Computed values

orthorhombic BaSrCdAs2 (Cmc21, orthorhombic) was studied in DFT-HSE06, where its a equals 4.546 angstrom, its unit cell dimension b equals 17.63 angstrom, its lattice constant c equals 7.652 angstrom, its volumetric mass density equals 5.278 g/cm³, its mean nearest-neighbour distance equals 2.930 angstrom and its shortest interatomic distance d_min equals 2.723 angstrom.
Within DFT-PBEsol, S substituting for F (7-fold site) in SrAg6F8 (R-3) (1 in 16) is found to have an a of 9.256 angstrom, a lattice constant c of 9.453 angstrom, an average distance from the impurity site to the 7 nearest atoms of 2.723 angstrom and a relative change in volume per atom of 2.112 %.
tetragonal Tl2AlF5 (I4mm, tetragonal) was studied in rev-vdW-DF2, where its a equals 6.217 angstrom, its volumetric mass density equals 5.636 g/cm³, its mean nearest-neighbour distance equals 2.019 angstrom and its mean bond length at the Tl site for 4-fold coordination equals 2.757 angstrom.
Within DFT-r2SCAN, BaRhPd2Ga4 (R-3m) is found to have an a of 4.263 angstrom and a lattice constant c of 29.48 angstrom.
P substituting for Se (site 1 of 2) in Pb3SSe2 (P-1) (1 in 8) was studied in DFT-r2SCAN, where its a equals 4.280 angstrom, its unit cell dimension b equals 7.417 angstrom, its lattice constant c equals 11.40 angstrom, its average distance from the impurity site to the 6 nearest atoms equals 2.923 angstrom and its relative change in volume per atom equals -1.969 %.
Within DFT-r2SCAN, monoclinic InGa2PAs2 (Cm, monoclinic) is found to have an a of 13.45 angstrom, a unit cell dimension b of 4.047 angstrom and a lattice constant c of 5.754 angstrom.
Within DFT-r2SCAN, a substitutional nitrogen impurity at the oxygen site (site 4 of 4) in tetragonal Ba3TaSn2O9 (P4/mmm, tetragonal) (1 of 18 replaced) is found to have an a of 4.128 angstrom, a lattice constant c of 12.52 angstrom, an average distance from the impurity site to the 2 nearest atoms of 2.013 angstrom and a relative change in volume per atom of -0.978 %.
Mg2GeSe4 (I-42m) was studied in DFT-r2SCAN, where its a equals 6.155 angstrom and its lattice constant c equals 10.20 angstrom.
orthorhombic HfNb2TiO8 (Cmm2, orthorhombic) was studied in DFT-r2SCAN, where its a equals 6.733 angstrom, its unit cell dimension b equals 6.759 angstrom, its lattice constant c equals 6.205 angstrom, its volumetric mass density equals 6.353 g/cm³, its mean nearest-neighbour distance equals 2.017 angstrom and its shortest interatomic distance d_min equals 1.997 angstrom.
hexagonal Hf6RhSn2 (P-62m, hexagonal) was studied in DFT-r2SCAN, where its a equals 7.973 angstrom and its lattice constant c equals 3.448 angstrom.
Within DFT-r2SCAN, Co substituting for Cu (next to 4 Cu, 2 Ge and 6 Zn) in Cu6Zn5Ge (P2/m) (1 in 12) (remark: doubtful: the cells may differ in a second way, such as a distortion that only some of them made, so their differences needn't come from the stated change) is found to have an a of 4.132 angstrom, a unit cell dimension b of 5.808 angstrom, a lattice constant c of 6.579 angstrom, an average distance from the impurity site to the 12 nearest atoms of 2.621 angstrom and a relative change in volume per atom of -1.148 %.
Within DFT-r2SCAN, trigonal TiAgAl3 (P3m1, trigonal) is found to have an a of 4.331 angstrom, a lattice constant c of 5.548 angstrom, a volumetric mass density of 4.361 g/cm³, a mean nearest-neighbour distance of 2.631 angstrom and a mean bond length at the Ag site for 11-fold coordination of 2.782 angstrom.
Within DFT-r2SCAN, Ta substituting for Ti (next to 9 Pd and 5 Ti) in Ti3Pd5 (P4/mmm) (1 in 12) is found to have an a of 3.286 angstrom, a lattice constant c of 11.43 angstrom, an average distance from the impurity site to the 14 nearest atoms of 2.908 angstrom and a relative change in volume per atom of 0.510 %.
Within DFT-HSE06, a substitutional oxygen impurity at the fluorine site in tetragonal KAgF4 (I4/mcm, tetragonal) (3.12% O substitution) is found to have an a of 6.011 angstrom, a lattice constant c of 11.58 angstrom, an average distance from the dopant site to its nearest neighbor of 1.885 angstrom and a relative change in volume per atom of 0.510 %.
Within DFT-r2SCAN, WO2 (Pbcn) is found to have an a of 4.906 angstrom, a unit cell dimension b of 5.696 angstrom, a lattice constant c of 4.718 angstrom, a volumetric mass density of 10.87 g/cm³, a mean nearest-neighbour distance of 2.003 angstrom and a mean bond length at the W site for 6-fold coordination of 2.028 angstrom. Experiment gives WO2 (δ, P21/c) a density of 10.82 g/cm³ (theoretical (X-ray) density).
tetragonal Mg2IrSi2 (P4/mbm, tetragonal) was studied in DFT-r2SCAN, where its a equals 6.216 angstrom and its lattice constant c equals 4.162 angstrom.